## α-Al2O3, F_O–V_Al pair, charge -2, atom: Al with 5 O at 1.84 to 1.93 Å and 1 F at 2.09 Å, 2.1 Å from the defect
PBEsol ΔSCF on r²SCAN geometries results
remark: such values missed their lab check, which had only other elements
Al 2p binding energy shift with respect to the pristine bulk: -0.70 eV

## Al2O3 (amorphous) on Ga2O3(-201) (β phase), Al atom (bonded to 4 O at 1.75 to 1.83 Å; 4.9 Å into the amorphous Al2O3 from the interface) in a stack
HSE06 ΔSCF results
remark: atoms' shifts narrowly missed their lab check; one small model of the interface; the glass has partly ordered; the frozen core made Al's shifts 12% off in test molecules
Al 2p CLS vs. mean BE inside a-Al2O3: -0.11 eV

## Al2O3 layer on the (110) surface of In0.5Ga0.5As, Al atom (bonded to 3 O at 1.70 to 1.86 Å and 1 As at 2.45 Å; 1.3 Å into the amorphous Al2O3 from the interface) in a stack
PBEsol ΔSCF on HSE06 geometries results
remark: atoms' shifts narrowly missed their lab check; one small model of the interface; the alloy is an ordered stand-in; the frozen core made Al's shifts 12% off in test molecules
Al 2p CLS vs. mean BE inside a-Al2O3: -1.37 eV
initial-state contribution to the Al 2p core-level shift relative to the mean line inside the amorphous Al2O3: -0.65 eV
final-state (relaxation) component of the Al 2p chemical shift referenced to the mean peak position inside the amorphous Al2O3: -0.72 eV

## InGaZnO4 in P2/m, Al_Ga–F_i pair, Ga and Zn ordered in rows, charge -1, atom: Al with 1 F at 1.82 Å and 5 O at 1.87 to 2.09 Å, part of the defect
r²SCAN ΔSCF results
remark: such values missed their lab check, which had only other elements
Al 2p BE shift referenced to the aluminum-on-gallium defect with charge 0: -0.27 eV
Al 2p initial-state CLS vs. Al_Ga (q = 0): -0.29 eV
Al 2p XPS shift due to final-state effects (referenced to aluminum substituting for gallium in the 0 charge state): 0.02 eV